Crystal  Symmetry  System  Functional  Distance from V to its farthest first-shell neighbor [Å]  out-of-plane strain ε⊥ for the (001) orientation [%]
orthorhombic Li₂VSe₂  Fmm2  -2% equibiaxial strain in (001)  DFT-PBEsol  2.492  1.758